At the r2SCAN meta-GGA level, magnesium cadmium telluride (MgCd3Te4) [P-43m] shows a bulk modulus of 40 GPa.
According to MACE-MPA-0 (machine-learned potential), intermetallic Ba4Mg3Ag [P4/mmm] has a bulk modulus of 18 GPa.